DFT results

crystal & space group & system & functional & remark & result \\
\hline
polar orthorhombic (Pca21) ZrO2 with Sn on 6.25% of the cation sites & - & (111) layer under equibiaxial strain of -2%, one Zr30Sn2O64 special quasi-random cell, domain-wall-free switching through Pbcm with oxygen displaced across the cation layers & DFT (LDA) & the same calculation in r2SCAN+rVV10 missed its lab check; real films switch at far lower fields & intrinsic coercive field from the path's steepest slope (forward) 12.9 MV/cm; intrinsic coercive field from the path's steepest slope (backward) 13.0 MV/cm \\
hexagonal La2O3 & P-3m1 & Sc on La's site, charge +1, spin 1/2, about Cs symmetry, nucleus: Sc with 4 O at 1.99 to 2.02 Å, part of the defect, 3.15 Å from the atom with the most spin & hybrid DFT (HSE06) & transition-metal guests' couplings missed their lab check & isotropic ⁴⁵Sc hyperfine coupling a -8.63 MHz; axial ⁴⁵Sc hyperfine coupling b (A∥ = a + 2b) -0.39 MHz \\
amorphous oxide of In and Ga in the atomic ratio 3:1 & - & O atom (neighbours Ga at 1.97 Å (which has 5 O), Ga at 2.05 Å (6 O), In at 2.33 Å (6 O), In at 2.33 Å (6 O)), pristine, quenched model 6, 1 eV broadening, energies calibrated against the measured ZnO peak & r²SCAN with half a core hole & such values missed their lab check; a learned potential made the glass & onset of the O K-edge absorption (where the cross-section reaches 0.25 Mb) 531.56 eV; centroid of the O K-edge absorption (over 528 to 548 eV) 538.82 eV; peak energy of the O K-edge absorption (1st of 2 peaks) 535.2 eV; peak energy of the O K-edge absorption (2nd of 2 peaks) 539.8 eV \\
HfO2/SiO2 on strained Si0.75Ge0.25(001) lattice-matched in plane to Si & - & O vacancy with added F (charge +1; at the Si0.75Ge0.25/SiO2 interface at the channel's upper face; nearest its centre are F at 0.0 Å, Si at 1.8 Å and Si at 1.8 Å) in a stack & PBEsol on HSE06 geometries & atoms' shifts narrowly missed their lab check; one small model of the interface; the alloy is an ordered stand-in & initial-state Si 2p binding-energy shift caused by the defect (mean over 2 atoms 1.8 Å from the defect's centre) 1.15 eV; initial-state O 1s binding-energy shift caused by the defect (mean over 2 atoms 2.5 Å from the defect's centre) 0.72 eV; initial-state Si 2p binding-energy shift caused by the defect (mean over 2 atoms 3.2 Å from the defect's centre) 0.46 eV; initial-state Ge 2p binding-energy shift caused by the defect (one atom 3.2 Å from the defect's centre) 0.46 eV; initial-state Si 2p binding-energy shift caused by the defect (one atom 3.3 Å from the defect's centre) 0.47 eV; initial-state Ge 2p binding-energy shift caused by the defect (one atom 3.6 Å from the defect's centre) 0.36 eV \\
HfN & #225 & bound He–vacancy pair, with the vacancy on the N site,, He adjacent to 3 Hf and 3 N & DFT (r2SCAN) & rough, from a coarse k-mesh & relaxation volume 3.5 Å³ \\
the aqueous cleavage of the Hf-O bond of Hf(OH)F2-OHf(OH)3 (a cluster model of HfO2) by H3PO4 & - & 3 further explicit waters, etchant at 1 mol/L, a path on which the metal first binds the new group & r²SCAN-D4/SMD//B3LYP-D4 & this method missed its lab check; no saddle was found, so a constrained structure stands in for it; in ωB97M-V/SMD it lies below a neighboring minimum, so is no barrier from that side; includes the metal's uptake of water; the metal may hold too few waters; forms with a further bridge, which can be much lower, were left out & Gibbs energy of the third transition state relative to the separated reactants (Hf-O breaks, 25 °C) -113.4 kJ/mol \\
HfSiO4 & I41/amd & F on O's site next to Si on Hf's site, in its lowest form at each charge & DFT (r2SCAN) & not checked against measurements & lowest principal value of the elastic dipole (positive if it expands the crystal) (charge +1, Fermi level at the valence band top) -21.3 eV; middle principal value of the elastic dipole (positive if it expands the crystal) (charge +1, Fermi level at the valence band top) -7.8 eV; highest principal value of the elastic dipole (positive if it expands the crystal) (charge +1, Fermi level at the valence band top) 7.0 eV \\
BAs (F-43m) with Si on 6.25% of the B sites (2.3×10²¹ cm⁻³) & - & periodic array of neutral dopants, at the undoped r2SCAN lattice, no spin-orbit coupling & HSE06 on r²SCAN geometries & this method missed its lab check; the Fermi level is uncertain & Fermi level above the valence band edge 2.113 eV \\
1T-HfS2 monolayer, free-standing, with adjacent upper-face and lower-face S vacancies at minimum separation and one Cs atom & - & at the saddle point for penetration through the sheet & r²SCAN+rVV10 & - & distance from the sheet's mid-plane 0.04 Å; Bader charge of Cs 0.73 e; Hirshfeld moment of Cs 0.01 μB; net spin moment 1 μB; shortest Cs-S distance 3.07 Å; shortest Cs-Hf distance 3.20 Å \\
single Sb atom adsorbed at an A-type, square-microfaceted step of Os(0001) & - & - & RPBE & the same calculation in r2SCAN+rVV10 missed its lab check on barriers & hopping barrier on the upper terrace 0.214 eV; hopping barrier along the step's foot 0.659 eV; barrier for descending the step by a hop, from its upper edge 0.133 eV; Ehrlich-Schwoebel barrier by a hop (descent saddle less terrace saddle) -0.161 eV \\
amorphous In-Ga-Zn oxide (In:Ga:Zn = 4:1:1) & - & In atom (bonded to 5 O; to 6 O without the defect; 2.29 Å from the defect) at an O vacancy (charge +2; the missing O was bonded to 3 In and 2 Zn; nearest metals In at 2.3 Å, Zn at 2.5 Å, In at 2.5 Å, Zn at 2.5 Å and In at 2.6 Å) & DFT (r2SCAN) & not checked against measurements; a learned potential made the glass; includes a lasting rearrangement of the glass; without the cell's charged background, about 0.2 eV higher per unit of positive charge; with the core hole its sign may differ & initial-state In 1s binding-energy shift (relative to its element's mean in the defect-free film) 0.09 eV; initial-state In 1s binding-energy shift (relative to the same atom without the defect) 0.41 eV \\
single Mn atom on freestanding 1T-SnS2 monolayer with one S vacancy in the top S layer & - & - & RPBE on r²SCAN+rVV10 geometries & the same calculation in r2SCAN+rVV10 missed its lab check; a lower state that displaces an atom of the sheet isn't counted & energy relative to an adatom on the pristine sheet (at its deepest site) -1.10 eV \\
HfO2 on In2O3 (both amorphous) & - & O atom (bonded to 1 Hf at 2.09 Å and 3 In at 2.22 to 2.39 Å; 2.3 Å from the defect's centre; 2.1 Å into the amorphous In2O3 from the interface) at an O vacancy (charge +2; 2.6 Å into the amorphous In2O3 from the interface) in a stack & hybrid DFT (HSE06) & one small model of the interface; includes a wider rearrangement of the stack & intrinsic-atomic-orbital (IAO) charge of O (ground state) -0.80 e \\
amorphous Ga2O3 & - & O atom (bonded to 3 Ga; 3.08 Å from the defect) (the lower in coupling of 2 such) at interstitial H (charge -1; as a hydroxyl; nearest metals Ga at 2.4 Å, Ga at 2.6 Å, Ga at 2.6 Å, Ga at 2.7 Å and Ga at 2.8 Å) & DFT (r2SCAN) & such values missed their lab check; a learned potential made the glass; metals trap two of the electrons; includes a lasting rearrangement of the glass & quadrupole coupling C_Q of ¹⁷O 4.09 MHz; field-gradient asymmetry η 0.35 \\
cubic BAs & F-43m & interstitial Au, with the pure elements as reservoirs & hybrid DFT (HSE06) & a lower state may be missing; not converged with the cell's size; not checked against measurements & formation energy with Fermi level at valence band top (charge -1) 9.27 eV \\
alpha-BeO & - & vacancy-hydrogen pair (V_Be–H_i), charge -1, Cs symmetry, local vibrational mode: the 2nd highest of 3, a bend or wag of H across its bond to O & DFT (r2SCAN) & may lie within the host's longitudinal optical band & share of the mode's kinetic energy (on the defect's H) 0.56; share of the mode's kinetic energy (on an O 1.00 Å from the defect's H) 0.05; angle of the motion from the c axis (for the defect's H) 19 degrees \\
non-crystalline In–Ga–Zn oxide with [In]:[Ga]:[Zn] = 4:2:3 & - & Ga atom (neighbours O at 1.85, 1.94, 1.98 and 2.09 Å; H at 1.69 Å; nearest metal Zn at 2.82 Å; 1.69 Å from the defect) at an O vacancy holding one H (charge 0; as H on metal; the missing O was bonded to 2 In and 1 Zn; nearest metals Zn at 1.9 Å, In at 1.9 Å, In at 2.9 Å, In at 2.9 Å and Ga at 3.2 Å) & DFT (r2SCAN) & not checked against measurements; a learned potential made the glass; this method's Ga and In couplings were 30 to 70% too small in two measured radicals; the isotropic part lacks core polarization; this form is never the stable one in HSE06 & isotropic ⁶⁹Ga hyperfine coupling 254 MHz; principal ⁶⁹Ga hyperfine value (smallest in size) 239 MHz; principal ⁶⁹Ga hyperfine value (middle in size) 240 MHz; principal ⁶⁹Ga hyperfine value (largest in size) 284 MHz \\
Mg+Zr co-substituted rocksalt AlN (cation-site fractions: 25% Mg, 25% Zr) & - & zero stress, one Al24Mg12Zr12N48 special quasirandom structure (SQS) & HSE06 on r²SCAN+rVV10 geometries & the same calculation in r2SCAN+rVV10 missed its lab check & energy relative to the wurtzite phase -13.2 meV per formula unit \\
Si2Cl6/monoclinic HfO2(001) adsorption system, bare surface & - & coverage 0.95 per nm², reacted: split into Si2Cl4 (on O) and 2 × Cl (on Hf), 2 Si-Cl bonds opened & r²SCAN+rVV10 & not checked against measurements; the surface is metastable, as it has a lower form; other products may be lower & reactive adsorption energy from the gas (negative if exothermic) -5.07 eV \\
InGaZnO4 (amorphous, surface OH: 6.9 nm⁻²) & - & band of the bend of OH bonded to two Zn (one mode per cell) at the reacting site after the step O-H* + TiCl4 → O-TiCl3* + HCl, lateral cell size 1.2 nm² & DFT-PBEsol & such values missed their lab check in r2SCAN+rVV10; one small patch, and a learned potential made the glass; the product may have lower forms & harmonic wavenumber 785 cm-1 \\
normal spinel Al2MgO4 & - & beryllium incorporated on the magnesium sublattice (BeMg) & hybrid DFT (HSE06) & a charge may not be stable; the carriers may be the host's own & highest stable charge 2 e \\
amorphous HfO2 on amorphous InGaZn4O7 & - & O atom (bonded to 1 Ga at 1.84 Å, 1 Zn at 1.99 Å and 1 In at 2.15 Å; 2.0 Å from the defect's centre; 1.9 Å into the amorphous InGaZn4O7 from the interface) at a Zn vacancy with added H (charge -1; 1.4 Å into the amorphous InGaZn4O7 from the interface) in a stack & hybrid DFT (HSE06) & one small model of the interface; includes a wider rearrangement of the stack; the passivant doesn't stay bonded at the defect & intrinsic-atomic-orbital (IAO) charge of O (ground state) -0.94 e \\
reaction [Fe(C3H4N2)(H2O)5]²⁺ + C3H4N2 ⇌ [Fe(C3H4N2)2(H2O)4]²⁺ + H2O in aqueous solution & - & ligand, in any protonation state: imidazole & PBE0-D3(BJ)/SMD//B3LYP-D4 with no outer waters & the same calculation in ωB97M-V/SMD missed its lab check; the method's mean absolute error on like measurements is 10.0 log units & log10 of the binding constant at 25 °C 2.8 \\
CHf & #225 & solute Os atoms, Δμ_i ≤ 0 and vacancy E_f ≥ 0 as the only bounds on the rich limits, no limits from other compounds & DFT (r2SCAN) & this method missed its lab check; this route is in doubt & equilibrium activation energy of diffusion by Hf vacancies, from its most stable site (Hf-rich) 12.24 eV; equilibrium activation energy of diffusion by Hf vacancies, from its most stable site (C-rich) 10.79 eV \\
surface reaction MoO2I2_ads → MoOI2_ads + O_ads on Mo(110) with 10.7 × 10¹⁴ cm⁻² of preadsorbed O & - & simulation cell of 1.12 nm² in the surface plane & optB88-vdW//rev-vdW-DF2 & the same calculation in rev-vdW-DF2 missed its lab check on clean surfaces' barriers; the layer rearranges into a higher form than its reference, and a lower one may exist; it may split as it lands; the layer has a lower arrangement that the search missed; the barrier may be far too high, as the path may not begin at the reactant's lowest pose & activation barrier from the adsorbed reactant 0.51 eV \\
bare GaN(10-10) & - & band of the Mo-O stretch of O bonded to Mo (one mode per cell) at the reacting site after the step MoO2Cl2 → MoO2Cl* + Cl*, 1.0 nm² cell & rev-vdW-DF2 & the product may have lower forms & mean length of the stretching bonds 1.678 Å \\
reaction Ti(N(CH3)2)3Cp(g) + [AlCl3]2(g) + 3 H2(g) → TiAl(s) + AlCp(g) + 3/2 HN(CH3)2(g) + 3/2 CH3NCH2(g) + 6 HCl(g) & - & - & RPBE//rev-vdW-DF2 & this method missed its lab check, putting depositions too far uphill & electronic reaction energy 9.56 eV; reaction free energy with each gas at 1 bar (200 °C) 5.63 eV; reaction free energy with each gas at 1 bar (300 °C) 4.85 eV; reaction free energy with each gas at 1 bar (400 °C) 4.09 eV \\
cuprite Cu2O & - & copper vacancy (VCu), net magnetization 1 μB (q = 0), 0 μB (q = -1), metastable geometry for q = 0 & DD-r²SCAN & from an extrapolated curve; such barriers missed their lab check, and real ones can be far lower & classical capture barrier from the configuration-coordinate curves (hole capture at charge -1) 0.77 eV; Marcus capture barrier (hole capture at charge -1) 0.59 eV \\
OH-terminated α-Al2O3(0001) with 15.3 bridging OH nm⁻² & - & band of the rock of CH3 bonded to C (mixed with the bend of OH bonded to two Al; 5 modes per cell) at the reacting site after the step Ru(dmbd)(CO)3 → Ru(dmbd)(CO)2* + CO (dmbd = 2,3-dimethylbutadiene), lateral cell size 1.4 nm² & DFT-PBEsol & not checked against measurements; the product may have lower forms & infrared intensity (per cell, field normal to the surface) 21 km/mol \\
hcp Ru (11-23)[1-100] symmetrical tilt grain boundary containing S & - & substitutional (Ru replaced), solute loading 3.63 atoms per nm² & DFT (r2SCAN) & the solute changed the boundary's structure & shortest S-Ru distance 2.22 Å; Bader charge of the S solute -0.57 e; expansion normal to the boundary, relative to the clean one -0.14 Å \\
aqueous oxidation of the Si-As bond of SiH2(OH)-AsH2 (a cluster model of arsenic-doped silicon) by H2O2 with F⁻ & - & microsolvated by 3 additional waters, 1 M etchant with its components preassociated, oxidation via a stepwise route & r²SCAN-D4/SMD//B3LYP-D4 & this method missed its lab check & Gibbs energy barrier at 25 °C (largest rise from the reactants or any minimum reached first) 40.3 kJ/mol; log10 of the Eyring rate per bond in s⁻¹ (25 °C, 1 mol/L of preassociated etchant) 5.7 \\
cubic O3Y2 & - & zirconium-vacancy pair (ZrY–VO), charge 0, spin 1/2, on the Y site with 6 O at a mean 2.28 Å, about C1 symmetry, nucleus: Y with 5 O at 2.22 to 2.35 Å, 3.76 Å from the atom with the most spin & r²SCAN on HSE06 geometries & - & net spin on the atom (in its Voronoi cell) 0.042 electrons \\